Simulation summary

lanthanum aluminum oxide La₆Al₂O [Fm-3m, cubic], +0.75% [110] uniaxial strain
functional: MACE-MPA-0 (machine-learned potential)
volume: 28 Å³/atom

LiGeNO [R3m, rhombohedral]
functional: LDA
volume: 11 Å³/atom